Computed values

With r2SCAN-L, we obtain for a neutral lead monovacancy (site 3 of 3) in Pb3TeO4I2 [C2] (30-atom cell, chemical potentials of the pure elements) (remark: doubtful: it includes the strain energy of another functional's geometry) a formation enthalpy of 4.22 eV.

Calculations on a neutral He interstitial in YbIn [Pm-3m] (32-atom cell, from the pure elements) with MACE-MPA-0 (machine-learned potential) yield a formation enthalpy of 0.27 eV.

With SOGGA, we obtain for a neutral zinc monovacancy in Ag6ZnGa [P4/mmm] (32-atom cell, chemical potentials of the pure elements) (remark: doubtful: it includes the strain energy of another functional's geometry) a formation enthalpy of 1.20 eV.

With r2SCAN+rVV10, we obtain for neutral hydrogen at an interstitial site in Mg5Sc6Al [Cmmm] (36-atom cell, chemical potentials of the pure elements) (remark: doubtful: it includes the strain energy of another functional's geometry) a formation enthalpy of -0.53 eV.

With SevenNet-l3i5 (machine-learned potential), we obtain for a neutral indium monovacancy in InGa3As3Sb [R3m] (32-atom cell, chemical potentials of the pure elements) a formation enthalpy of 0.46 eV.

Calculations on a neutral calcium monovacancy in CaZr3N4 [P6_3/mmc] (48-atom cell, chemical potentials of the pure elements) with PET-OMat-S (machine-learned potential) yield a formation enthalpy of 2.41 eV.

With r²SCAN, we obtain for a neutral titanium monovacancy (site 1 of 5) in Ti5Pt4NiGe5 [Cm] (45-atom cell, chemical potentials of the pure elements) a formation enthalpy of 4.24 eV.

With SevenNet-l3i5+D3(BJ) (machine-learned potential), we obtain for neutral lead on the tin site in CaPbSn2O6 [Amm2] (30-atom cell, chemical potentials of the pure elements) a formation enthalpy of 2.57 eV.

Calculations on a neutral cobalt monovacancy (site 1 of 5) in Co7Ge [Pmm2] (32-atom simulation cell, Ge-rich chemical potentials) with PBEsol yield a formation enthalpy of 2.04 eV.

Calculations on neutral indium on the iron site in NbFe2In [Fm-3m] (32-atom cell, chemical potentials of the pure elements) with r²SCAN (remark: doubtful: it includes the strain energy of another functional's geometry) yield a formation enthalpy of 1.84 eV.

Calculations on neutral selenium on the sodium site in Na2BaSiSe4 [I-42m] (32-atom cell, chemical potentials of the pure elements) with PET-OMat-S (machine-learned potential) yield a formation enthalpy of 3.07 eV.

With PBEsol, we obtain for a neutral Cd interstitial in CdHg5STe5 [Cm] (36-atom cell, from the pure elements) (remark: doubtful: a label or description may not fit the structure that was computed) a formation enthalpy of 0.74 eV.

Calculations on neutral sulfur on the tin site in Sn3PtS8 [R-3m] (24-atom cell, chemical potentials of the pure elements) with HSE06+D3(BJ) (remark: doubtful: it includes the strain energy of another functional's geometry) yield a formation enthalpy of 3.78 eV.

With r2SCAN+rVV10, we obtain for a neutral barium monovacancy in BaPd4B [Pnma] (24-atom cell, chemical potentials of the pure elements) a formation enthalpy of 3.88 eV.

Calculations on a neutral Fe vacancy (site 1 of 3) in Fe3Co [Cmmm] (32-atom cell, Co-rich) with r²SCAN yield a formation enthalpy of 2.47 eV.

Calculations on a neutral selenium monovacancy (site 8 of 8) in ZrTiSn2Se8 [P3m1] (48-atom cell, chemical potentials of the pure elements) with r2SCAN+D3(BJ) yield a formation enthalpy of 3.69 eV.

With LDA, we obtain for neutral mercury on the tellurium site (next to 3 Cd and 1 Hg) in CdHgSeTe [P3m1] (32-atom cell, chemical potentials of the pure elements) (remark: doubtful: it includes the strain energy of another functional's geometry) a formation enthalpy of 2.97 eV.

Calculations on neutral platinum on the selenium site (site 3 of 6) in TiPt4S4Se6 [P3m1] (45-atom cell, chemical potentials of the pure elements) with SCAN+rVV10 (remark: doubtful: it includes the strain energy of another functional's geometry) yield a formation enthalpy of 1.05 eV.

Calculations on neutral rhodium on the aluminum site (next to 10 Al and 1 Ru) in RuRhAl12 [Amm2] (28-atom cell, chemical potentials of the pure elements) with HSE06 (remark: doubtful: it includes the strain energy of another functional's geometry) yield a formation enthalpy of -2.70 eV.

With HSE06, we obtain for a neutral Sn vacancy in Tl2MnSnTe4 [I-42m] (32-atom cell, from the pure elements) (remark: not the ground state; doubtful: it includes the strain energy of another functional's geometry) a formation enthalpy of 3.72 eV.

With HSE06, we obtain for a neutral platinum monovacancy in Zr6PtPd [Pm-3] (32-atom cell, chemical potentials of the pure elements) (remark: doubtful: it includes the strain energy of another functional's geometry) a formation enthalpy of 5.26 eV.

With PET-OMat-S (machine-learned potential), we obtain for a neutral gallium monovacancy in ScGa2AlN4 [P-4m2] (32-atom cell, chemical potentials of the pure elements) (remark: doubtful: the cell, or its vacuum, may be too small for this result) a formation enthalpy of 6.31 eV.

Calculations on neutral strontium on the zinc site in SrMg2Zn2 [I4/mmm] (25-atom cell, chemical potentials of the pure elements) with r2SCAN+SOC (remark: doubtful: it includes the strain energy of another functional's geometry) yield a formation enthalpy of 1.99 eV.

With PET-MAD-S 1.6 (machine-learned potential), we obtain for a neutral Sn interstitial in CdSnSe2 [P-1] (24-atom cell, from the pure elements) a formation enthalpy of 2.34 eV.